clean TiN(100) surface, reaction RuO4 → RuO3* + O* at a full inhibitor layer of (dimethylamino)dimethyl(octyl)silane (bound by SiMe2(nOct)(NMe2) → SiC12H28N* + ½ H2; 1.1 per nm²), slab cell with a surface area of 1.78 nm²
functional: optB88-vdW//r2SCAN+rVV10
remark: not checked against measurements; other bonds change too
reaction energy from the separated reactants to the adsorbed products: -7.85 eV

bare tungsten(110), reaction SiH3(NSi2H6) → SiH3* + NSi2H6* at a full inhibitor layer of aniline (bound by aniline → C6H6N* + ½ H2; 2.7 per nm²), slab cell with a surface area of 1.48 nm²
functional: optB88-vdW//r2SCAN+rVV10
remark: not checked against measurements; other bonds change too
reaction energy from the separated reactants to the adsorbed products: -0.79 eV

a-Si₃N₄ with 4.3 NH₂/nm² and 4.3 NH/nm², reaction Ru(tmm)(CO)3 → Ru(tmm)(CO)2* + CO (Ru(tmm)(CO)3 = tricarbonyl(trimethylenemethane)ruthenium) at a full inhibitor layer of 1,2-ethanedithiol (bound by ethanedithiol + NH2* → C2H5S2* + NH3; 3.4 per nm²), less one molecule per cell,, slab cell with a surface area of 1.16 nm²
functional: HSE06-D3(BJ)//r2SCAN+rVV10
remark: not checked against measurements; its edge-sharing tetrahedra may be unusually reactive; one patch of a glass that a learned potential made; the reference layer relaxed to a lower form; the slab has a lower form
reaction energy from the separated reactants to the adsorbed products: 0.50 eV
E(separated products) − E(separated reactants): 0.71 eV

OH-terminated amorphous SiO₂ (4.1 OH nm⁻²), reaction O-H* + Co(iPr-amd)2 → O-Co(iPr-amd)* + HiPr-amd (Co(iPr-amd)2 = bis(N,N'-diisopropylacetamidinato)cobalt), slab cell with a surface area of 1.45 nm²
functional: ωB97M-V//r2SCAN+rVV10
remark: not checked against measurements; one patch of a glass that a learned potential made; the slab has a lower form
ΔE_r for non-interacting reactants going to non-interacting products, with the surface annealed: -0.59 eV